Crystal	Space group	Case	Functional	Remark	Result
the gas-phase reaction [Sn(NEtMe)2]2 → 2 Sn(NEtMe)2	-	-	PBE0-D3(BJ)	not checked against measurements	dissociation enthalpy at 298 K 122.0 kJ/mol; reaction entropy at 298 K and 1 bar 208 J/(mol K)
Si	Fd-3m	Si primary knock-on atom (PKA), [0.29 0 -1] recoil in a 144-atom cell at 0 K, 4-fold Si coordination, launched 44° from the vector to a bonded neighbour, initial line of flight passing 1.4 Å from the Si atom 4.3 Å ahead	r²SCAN molecular dynamics	not checked against measurements; may depend on the cell's size, as an interstitial ended nearer an image of its vacancy; may be too low, as the damage wasn't relaxed; from the kinematics of one head-on collision with a free atom	minimum Xe ion energy to give the threshold recoil (for any lasting damage) 40.8 eV; minimum electron energy to give the threshold recoil (for any lasting damage) 245 keV
a-SiO2 with 4.1 surface OH sites per nm²	-	band of the Si-O stretch of OH bonded to Si (mixed with the motion of the slab's own bonds; 3 modes per cell) at the reacting site before the step O-H* + Si(nPr)(OMe)3 → O-Si(nPr)(OMe)2* + MeOH, cell area 1.5 nm²	rev-vdW-DF2	one small patch, and a learned potential made the glass	mean length of the stretching bonds 1.641 Å
amorphous In-Ga-Zn oxide (In:Ga:Zn = 2:1:2)	-	Zn atom (bonded to 4 O; 3.86 Å from the defect) at an O vacancy holding one H (charge +1; as H on metal; the missing O was bonded to 3 In and 1 Ga; nearest metals Ga at 1.8 Å, In at 2.4 Å, In at 2.5 Å, In at 2.5 Å and Ga at 3.6 Å)	HSE06 on r²SCAN geometries	such values missed their lab check; a learned potential made the glass	quadrupole coupling C_Q of ⁶⁷Zn 18.7 MHz
low-density amorphous structure of InGaZnO4 at 5.24 grams per cubic centimetre	-	H atom (neighbours Zn at 1.83 Å (which has 4 O), In at 1.90 Å (5 O); nearest O at 2.44 and 2.60 Å) at interstitial H (charge -1; as H on metal; nearest metals Zn at 1.8 Å, In at 1.9 Å, Zn at 2.7 Å, Ga at 2.7 Å and In at 2.8 Å)	r2SCAN	such values missed their lab check, which had only other elements; a learned potential made the glass; usually not the lowest form at this charge; includes a lasting rearrangement of the glass; the sign means little, as η is near 1	quadrupole coupling C_Q of ²H -0.028 MHz; field-gradient asymmetry η 0.97
beta-MoSi2	P6222	interstitial Ni	HSE06	a lower state may be missing; this method missed its lab check	only stable charge 0.00 e
W(110) (clean surface)	-	tricarbonyl(trimethylenemethane)ruthenium adsorbed on a full inhibitor layer of acetylacetone (enol) (bound by Hacac → C5H7O2* + ½ H2; 2.7 per nm²), 1.48 nm² supercell, gas pressure 10 Pa	transition-state theory on r²SCAN+rVV10	not checked against measurements; with estimated vibrations	log10 of the equilibrium fractional coverage by the intact molecule, ignoring reactions (250 °C) -9.7
a-InGaZnO (In:Ga:Zn = 10:1:1)	-	In atom (with a share of the trapped electrons; neighbours O at 2.17, 2.19, 2.20 and 2.39 Å; nearest metal In at 2.97 Å; 1.95 Å from the defect) at an O vacancy holding one H (charge -1; as H on metal; the missing O was bonded to 3 In and 1 Zn; nearest metals In at 1.7 Å, In at 2.0 Å, In at 2.3 Å, In at 3.5 Å and In at 3.9 Å)	HSE06 on r²SCAN geometries	such values missed their lab check, which had only other elements; a learned potential made the glass; it may ionize in a larger cell; metals trap two of the electrons, and in HSE06 such forms are almost never as stable as charge +1	quadrupole coupling C_Q of ¹¹⁵In -253 MHz; field-gradient asymmetry η 0.73